Computed values

One Ne atom in organosilicate glass (SiCOH) with one methyl group to three Si (modelled as Si30C10O55H30) (at one cell's bottleneck, in a ring of 13 Si and 13 O atoms, centred 1.55 Å from the nearest atom of the undisturbed glass, closest contact Ne to H 2.25 Å) was studied in PBE0-D3(BJ) on r2SCAN+rVV10 geometries (remark: not checked against measurements; the glass is a bond-switching model), where its permeation energy barrier ΔE_perm (top of the easiest pathway through the glass, with the free gas as zero) equals 0.24 eV and its migration energy Em (deepest site to the peak of the lowest-barrier path across the glass) equals 0.30 eV.